Simulation summary

At the HSE06 (relaxed in HSE06) level, H_O in a-InMgO (In:Mg = 5:1) (remark: a learned potential made the glass; not checked against measurements; in r2SCAN it would probably ionise first at some sites) shows a site-to-site standard deviation of the lowest H hopping barrier, metal-to-metal hops, q = +1 of 0.54 eV.
According to HISS, an O vacancy occupied by a single H atom in amorphous In-Ga-Zn-O (In:Ga:Zn = 1:1:4) (remark: a learned potential made the glass; not checked against measurements) has a SD over sites of the lowest one-hop barrier from H on a metal to a hydroxyl, charge state +1 of 0.31 eV.